Within DFT-r2SCAN, Al2Ni5Pd6Pt3 (space group C2) is found to have a mean distance from Pt to its 12 nearest neighbours of 2.686 Å and a mean distance from Ni to its 12 nearest neighbours of 2.671 Å. Within DFT-r2SCAN, NiPd3Pt3Sn (space group Amm2) is found to have a mean distance from Pt to its 12 nearest neighbours of 2.777 Å. Within DFT-PBEsol, Cu5Ni6Pt3 (space group Cm) is found to have a mean distance from Pt to its 12 nearest neighbours of 2.628 Å. Co4CuPt5 (space group Cm) was studied in DFT-PBEsol, where its mean distance from Pt to its 12 nearest neighbours equals 2.713 Å. CrPt4Ru (space group Amm2) was studied in DFT-r2SCAN (remark: doubtful), where its mean distance from Pt to its 12 nearest neighbours equals 2.764 Å. Mo4Pd7Pt (space group C2) was studied in DFT-r2SCAN, where its mean distance from Pt to its 12 nearest neighbours equals 2.762 Å and its mean distance from Pd to its 12 nearest neighbours equals 2.763 Å. Within DFT-r2SCAN, MnPd3PtZn3 (space group Pmmm) is found to have a mean distance from Pt to its 12 nearest neighbours of 2.742 Å. Ca4IrPtRh2Si4 (space group Pm) was studied in DFT-r2SCAN, where its mean distance from Pt to its 12 nearest neighbours equals 2.823 Å and its mean distance from Ir to its 12 nearest neighbours equals 2.817 Å. Within DFT-r2SCAN, Ge4Pd3PtZr4 (space group Pm) is found to have a mean distance from Pt to its 12 nearest neighbours of 2.881 Å and a mean distance from Pd to its 12 nearest neighbours of 2.884 Å. Within DFT-r2SCAN, Ag4PdPt3Rh4 (space group Cm) is found to have a mean distance from Pt to its 12 nearest neighbours of 2.771 Å and a mean distance from Pd to its 12 nearest neighbours of 2.771 Å. CoCu5Pt3 (space group Fmm2) was studied in DFT-r2SCAN, where its mean distance from Pt to its 12 nearest neighbours equals 2.653 Å. Within DFT-r2SCAN, RhPd4Pt4 (space group Cm) is found to have a mean distance from Pt to its 12 nearest neighbours of 2.765 Å and a mean distance from Pd to its 12 nearest neighbours of 2.765 Å. Ti3Pt5Ag4 (space group Cm) was studied in DFT-PBEsol, where its mean distance from Pt to its 12 nearest neighbours equals 2.812 Å and its mean distance from Ti to its 12 nearest neighbours equals 2.829 Å.